Calculated properties

| crystal | case | method | remark | impurity segregation energy with respect to the substitutional position in bulk Si (negative = attractive) [eV] |
|---|---|---|---|---|
| As substituting for Si at the Σ5 (310)[001] symmetric tilt grain boundary in diamond-cubic Si | substituting on the most open Si site, charge +1, one solute atom per 0.94 nm² | r2SCAN | not checked against measurements; no finite-size charge correction | 0.06 |